Computed values

formula	system	functional	remark	conduction band minimum below the vacuum level [eV]
ZrS2	sheet, on the lattice of PtS2	PBE	-	5.41
AlBAs2	sheet, keeping the AlBP2 lattice	HSE06	-	3.22
ordered WS1.5Se0.5	sheet, +3% in-plane biaxial strain	TPSS	doubtful	4.00
ordered In0.5Ga0.5Se	sheet	HSE06	-	4.11
Sb2Se2Te	sheet	PBE	-	4.79
AsScS3	sheet	PBE+D3(BJ)	-	4.92
ordered SnS0.5Se0.5	sheet, keeping the Ge2SSe lattice	LAK	-	3.01
CdSb2SnS6	sheet	PBE	-	4.79
In2SbI	sheet	vdW-DF-C09	doubtful	2.44
PbO	sheet	PBE	-	1.86
Ga4TeSeS2	sheet	PBEsol+D3(BJ)	doubtful	3.88
silicon monophosphide (SiP)	sheet, keeping the GeP lattice	rev-vdW-DF2	-	4.25
ordered W0.5Mo0.5S2	sheet, uniaxial strain of +2% in the sheet plane, transverse to the shortest primitive vector, no Poisson relaxation	vdW-DF-cx	-	4.42
BiSbTe3	sheet	HSE06@PBE	-	4.26
Mo3S4Se2	sheet	PBE	doubtful	4.15
TiZr2S6	sheet, uniaxial strain ε_yy = +2.4%, y in-plane and ⊥ shortest lattice vector	r²SCAN	-	5.60